DFT results

LaLuY₂O₆ (Pm) | r2SCAN0 (remark: doubtful: it includes the strain energy of another functional's geometry) | mixing energy relative to LaYO₃ and LuYO₃ in the P2/m structure 4.732 meV/atom